{"compound": "Ba5Si4", "space_group": "C2/m, #12", "method": "r2SCAN", "L*": 70, "CIE a*": -1, "b* (CIELAB color)": 2, "chroma in the CIE L*a*b* colour space": 3}
{"compound": "AgAu6Sn2", "space_group": "C2/m", "method": "r2SCAN", "L*": 88, "CIE a*": -1, "b* (CIELAB color)": 5, "chroma in the CIE L*a*b* colour space": 5}
{"compound": "Ir2Cu3Zn3", "space_group": "Pmmm, #47", "method": "r2SCAN", "L*": 78, "CIE a*": 0.00, "b* (CIELAB color)": 4, "chroma in the CIE L*a*b* colour space": 4}
{"compound": "SrCa2AuN", "space_group": "P4/mmm", "method": "r2SCAN", "L*": 47, "CIE a*": 12, "b* (CIELAB color)": -19, "chroma in the CIE L*a*b* colour space": 23}
{"compound": "RbCd2F6", "space_group": "P-31m, #162", "method": "r2SCAN", "L*": 62, "CIE a*": -5, "b* (CIELAB color)": 93, "chroma in the CIE L*a*b* colour space": 93}
{"compound": "Ti2Sb", "space_group": "Pnma, #62", "method": "r2SCAN", "L*": 77, "CIE a*": -2, "b* (CIELAB color)": 4, "chroma in the CIE L*a*b* colour space": 4}
{"compound": "Pd3Cu2Au3", "space_group": "Pmmm, #47", "method": "r2SCAN", "L*": 81, "CIE a*": 1, "b* (CIELAB color)": 6, "chroma in the CIE L*a*b* colour space": 6}
{"compound": "HfAu8Zn2", "space_group": "C2/m, #12", "method": "r2SCAN", "L*": 84, "CIE a*": 1, "b* (CIELAB color)": 4, "chroma in the CIE L*a*b* colour space": 4}